Task: estimate the r2SCAN on HSE06 geometries result for a substitutional C impurity at the O site adjacent to a substitutional N impurity at the O site in alpha-aluminum oxide (charge +1, spin 1, about C1 symmetry, nucleus: Al with 4 O at 1.75 to 2.18 Å, 1 N at 1.90 Å and 1 C at 2.02 Å, 2.02 Å from the atom with the most spin) (remark: the ground state is unsure; the isotropic part lacks core polarization).
Answer: isotropic ²⁷Al HFCC -17.5 MHz and ²⁷Al anisotropic hyperfine constant b (A∥ = a + 2b) 3.91 MHz

Task: estimate the HSE06 result for a substitutional Cl impurity at the N site in wurtzite aluminum nitride (P63mc) (charge -1, spin 1/2, about Cs symmetry, nucleus: Al with 3 N at 1.89 to 1.99 Å and 1 Cl at 2.31 Å, with the most spin) (remark: the isotropic part lacks core polarization).
Answer: isotropic ²⁷Al HFCC 69.6 MHz and ²⁷Al anisotropic hyperfine constant b (A∥ = a + 2b) 11.2 MHz

Q: What does HSE06 give for a substitutional Al impurity at the Hf site adjacent to a substitutional F impurity at the O site in monoclinic hafnia (charge +1, spin 1/2, on the O site with 3 Hf at a mean 2.08 Å, about C1 symmetry, nucleus: Al with 5 O at 1.84 to 2.00 Å, part of the defect, 2.91 Å from the atom with the most spin) (remark: a lower, rearranged state exists; the isotropic part lacks core polarization)?
A: The isotropic ²⁷Al HFCC is -5.32 MHz and the ²⁷Al anisotropic hyperfine constant b (A∥ = a + 2b) is 0.43 MHz.

Task: estimate the PBEsol on HSE06 geometries result for an Al substitutional adjacent to a vacancy in diamond cubic silicon (Fd-3m) (charge 0, spin 1/2, about C2h symmetry, nucleus: Al with 6 Si at 2.75 to 2.80 Å, part of the defect, 2.75 Å from the atom with the most spin) (remark: sensitive to the k-mesh; the isotropic part lacks core polarization).
Answer: isotropic ²⁷Al HFCC -27.0 MHz and ²⁷Al anisotropic hyperfine constant b (A∥ = a + 2b) -0.20 MHz

Task: estimate the HSE06 result for a substitutional Al impurity at the Zr site in monoclinic zirconium dioxide (charge +1, spin 1, about C1 symmetry, nucleus: Al with 6 O at 1.85 to 2.10 Å, part of the defect, 2.1 Å from the atom with the most spin) (remark: a lower, rearranged state exists; the isotropic part lacks core polarization).
Answer: isotropic ²⁷Al HFCC -7.61 MHz and ²⁷Al anisotropic hyperfine constant b (A∥ = a + 2b) 0.43 MHz

Task: estimate the HSE06 result for Al on Ga's site next to a vacancy of Ga in wurtzite GaN (P63mc) (charge -1, spin 1, about C1 symmetry, nucleus: Al with 4 N at 1.80 to 1.92 Å, part of the defect, 3.87 Å from the atom with the most spin) (remark: the isotropic part lacks core polarization).
Answer: isotropic ²⁷Al HFCC -1.67 MHz and ²⁷Al anisotropic hyperfine constant b (A∥ = a + 2b) 0.20 MHz

Task: estimate the PBEsol on HSE06 geometries result for a substitutional Al impurity at the Si site in low quartz (silicon dioxide) (charge 0, spin 1/2, about C1 symmetry, nucleus: Al with 4 O at 1.69 to 1.83 Å, part of the defect, 1.83 Å from the atom with the most spin) (remark: HSE06, which gave the structure, may spread the hole too far; the isotropic part lacks core polarization).
Answer: isotropic ²⁷Al HFCC -21.9 MHz and ²⁷Al anisotropic hyperfine constant b (A∥ = a + 2b) 0.30 MHz

Q: What does DD-PBE0 on HSE06 geometries give for a substitutional Al impurity at the Ti site adjacent to an O-site vacancy in rutile titania (P42/mnm) (charge +2, spin 1/2, about C1 symmetry, nucleus: Al with 5 O at 1.77 to 1.92 Å, part of the defect, 1.92 Å from the atom with the most spin) (remark: the isotropic part lacks core polarization)?
A: The isotropic ²⁷Al HFCC is -20.4 MHz and the ²⁷Al anisotropic hyperfine constant b (A∥ = a + 2b) is 1.13 MHz.